{"compound": "W₃NbS₇Se", "space_group": "Pm, No. 6", "method": "GFN1-xTB (tight binding)", "bulk elastic modulus [GPa]": 58}
{"compound": "AlGaYN₃", "space_group": "Cm, No. 8", "method": "PET-OMat-S (machine-learned potential)", "bulk elastic modulus [GPa]": 154}